Simulation summary

CuBS2 [I-42d] by the study of doping limits (r2SCAN, against HSE06's band edges) => p-type doping limit above the VBM -0.72 eV, n-type dopability limit below the conduction-band minimum (CBM) 1.49 eV, lower of the two doping limits, each measured into the gap from its band edge -0.72 eV
Al₂SiS [I4̄2d] by the study of doping limits (r2SCAN, against HSE06's band edges) => p-type doping limit above the VBM 0.63 eV, n-type dopability limit below the conduction-band minimum (CBM) -0.22 eV
GaSiO3 [I41/a] by the study of doping limits (r2SCAN, against HSE06's band edges) => p-type doping limit above the VBM 2.59 eV, n-type dopability limit below the conduction-band minimum (CBM) 1.69 eV
Mg₃MoO₆ [R3̄] by the study of doping limits (r2SCAN, against HSE06's band edges) => p-type doping limit above the VBM 2.05 eV, n-type dopability limit below the conduction-band minimum (CBM) 0.01 eV
ThTiO₄ [I4₁/amd] by the study of doping limits (r2SCAN+rVV10, against HSE06's band edges) => p-type doping limit above the VBM 1.19 eV
Y₂WO₆ [P2/c] by the study of doping limits (r2SCAN, against HSE06's band edges) => p-type doping limit above the VBM 1.49 eV
HgCd₄Te₅ [I4̄] by the study of doping limits (r2SCAN, against HSE06's band edges) => p-type doping limit above the VBM -0.22 eV, n-type dopability limit below the conduction-band minimum (CBM) -0.21 eV
GaAl₂N₃ [Cmc2₁] by the study of doping limits (r2SCAN, against HSE06's band edges) => p-type doping limit above the VBM 0.32 eV, n-type dopability limit below the conduction-band minimum (CBM) -0.13 eV, lower of the two doping limits, each measured into the gap from its band edge -0.13 eV
MgZnSnO4 [P4122] by the study of doping limits (r2SCAN, against HSE06's band edges) => p-type doping limit above the VBM 1.62 eV, n-type dopability limit below the conduction-band minimum (CBM) -0.27 eV
CaTiO₃ [R3̄] by the study of doping limits (r2SCAN, against HSE06's band edges) => p-type doping limit above the VBM 1.91 eV, n-type dopability limit below the conduction-band minimum (CBM) 0.74 eV
AlN by the study of doping limits (r2SCAN, against HSE06's band edges) => p-type doping limit above the VBM 0.23 eV, n-type dopability limit below the conduction-band minimum (CBM) -0.21 eV
MgHgSe2 [I-42d] by the study of doping limits (r2SCAN, against HSE06's band edges) => p-type doping limit above the VBM 0.33 eV, n-type dopability limit below the conduction-band minimum (CBM) -0.308 eV
CdSnO3 [Pnma] by the study of doping limits (r2SCAN, against HSE06's band edges) => p-type doping limit above the VBM 1.68 eV, n-type dopability limit below the conduction-band minimum (CBM) -1.39 eV
KLiTe₂ [Pnma] by the study of doping limits (r2SCAN+rVV10, against HSE06's band edges) => p-type doping limit above the VBM -0.31 eV
Ag2GeTe2S [Cmc21] by the study of doping limits (r2SCAN, against HSE06's band edges) => p-type doping limit above the VBM -0.04 eV
Ag₃PS₄ [Pmn2₁] by the study of doping limits (r2SCAN+rVV10, against HSE06's band edges) => p-type doping limit above the VBM -0.11 eV, n-type dopability limit below the conduction-band minimum (CBM) 1.00 eV, lower of the two doping limits, each measured into the gap from its band edge -0.11 eV
ScInTe3 [R3m] by the study of doping limits (r2SCAN+rVV10, against HSE06's band edges) => p-type doping limit above the VBM -0.27 eV, n-type dopability limit below the conduction-band minimum (CBM) 0.264 eV
PrAsO3 [P21/m] by the study of doping limits (r2SCAN+rVV10, against HSE06's band edges) => p-type doping limit above the VBM 0.81 eV
Bi₂TeO₆ [Cmce] by the study of doping limits (r2SCAN+rVV10, against HSE06's band edges) => p-type doping limit above the VBM 1.50 eV
Y₂ZnO₄ [Fd3̄m] by the study of doping limits (r2SCAN, against HSE06's band edges) => p-type doping limit above the VBM 2.79 eV, n-type dopability limit below the conduction-band minimum (CBM) 0.74 eV
Zn₃Al₂S₆ [C2] by the study of doping limits (r2SCAN, against HSE06's band edges) => p-type doping limit above the VBM 1.21 eV, n-type dopability limit below the conduction-band minimum (CBM) 1.00 eV
InSiO₃ [P3̄1m] by the study of doping limits (r2SCAN, against HSE06's band edges) => p-type doping limit above the VBM 1.30 eV
Mg10TiSnO8(BO3)4 [C2/m] by the study of doping limits (r2SCAN, against HSE06's band edges) => p-type doping limit above the VBM 1.87 eV
As₂Te₂S [P2₁/c] by the study of doping limits (r2SCAN+rVV10, against HSE06's band edges) => p-type doping limit above the VBM 0.00 eV, n-type dopability limit below the conduction-band minimum (CBM) 0.22 eV, lower of the two doping limits, each measured into the gap from its band edge 0.00 eV
In₃AlP₄ [I4̄2m] by the study of doping limits (r2SCAN, against HSE06's band edges) => p-type doping limit above the VBM -0.15 eV, n-type dopability limit below the conduction-band minimum (CBM) -0.502 eV
Sr₃(BO₃)As [P6₃/mmc] by the study of doping limits (r2SCAN, against HSE06's band edges) => p-type doping limit above the VBM -0.11 eV